Calculations on the (001) surface of LaPt2Ge (space group Cmcm) (12.5 Å film) with DFT (r2SCAN) yield an electronic DOS in a window of about ±0.2 eV centered on the Fermi energy of 0.448 states/eV per atom.

Calculations on Ni5GeS2 (space group I4/mmm) with LDA (VWN) yield an electronic DOS in a window of about ±0.2 eV centered on the Fermi energy of 0.624 states/eV per atom.

With DFT (PBEsol), we obtain for tetragonal CaMgSb(100) surface (space group I4/mmm) (6.6 Å film) an electronic DOS in a window of about ±0.2 eV centered on the Fermi energy of 0.454 states/eV per atom.

Calculations on monoclinic Ca₂Pd₂In₃ (space group C2/m) with MGGAC yield an electronic DOS in a window of about ±0.2 eV centered on the Fermi energy of 0.424 states/eV per atom.

Calculations on rhombohedral Ag₄Cu (space group R3̄m) with HSE12s yield an electronic DOS in a window of about ±0.2 eV centered on the Fermi energy of 0.232 states/eV per atom.

With DFT-LDA, we obtain for orthorhombic Pt₅Al(010) surface (space group Cmmm) (5.8 Å film) an electronic DOS in a window of about ±0.2 eV centered on the Fermi energy of 0.896 states/eV per atom.

With rev-vdW-DF2, we obtain for trigonal LaAlSi₂ (space group P3̄m1) an electronic DOS in a window of about ±0.2 eV centered on the Fermi energy of 0.291 states/eV per atom.

Calculations on hexagonal PdSn (space group P6₃/mmc) with DFT-LDA yield an electronic DOS in a window of about ±0.2 eV centered on the Fermi energy of 0.479 states/eV per atom and a Fermi velocity averaged over the Fermi surface of 8.013 10⁵ m/s.

Calculations on orthorhombic VCr₅(010) surface (space group Cmmm) (12.0 Å film) with hybrid DFT (HSE06) yield an electronic DOS in a window of about ±0.2 eV centered on the Fermi energy of 0.498 states/eV per atom.

With DFT (r2SCAN), we obtain for tetragonal Ca₅Zn₄Ge(110) surface (space group P4/mmm) (7.6 Å film) an electronic DOS in a window of about ±0.2 eV centered on the Fermi energy of 0.687 states/eV per atom.

Calculations on monoclinic InAuNiSn (space group C2/m) with DFT (r2SCAN) yield an electronic DOS in a window of about ±0.2 eV centered on the Fermi energy of 0.457 states/eV per atom.

With hybrid DFT (HSE06), we obtain for orthorhombic AgInBi(001) surface (space group Immm) (17.6 Å film) (remark: doubtful) an electronic DOS in a window of about ±0.2 eV centered on the Fermi energy of 0.362 states/eV per atom.